At the BEEF-vdW level, Ti2Ni2Cu2InAl (space group No. 115) (on the lattice of Ti2Pt2Cu2InAl) shows a D(E) averaged from about 0.2 eV below to about 0.2 eV above EF of 0.614 states/eV per atom.